First-principles data

(101) surface of α-cristobalite SiO2 with 4.9 Q³ silanols/nm², band of the bend of CH bonded to two C (the 6th highest in wavenumber of 8 such; one mode per cell) at the reacting site after the step O-H* + SiPh(OMe)3 → O-SiPh(OMe)2* + MeOH, 1.6 nm² cell | PBEsol (remark: not checked against measurements; another conformer than in r2SCAN+rVV10; the product may have lower forms) | IIR per cell (E ⊥ surface) 0.0 km/mol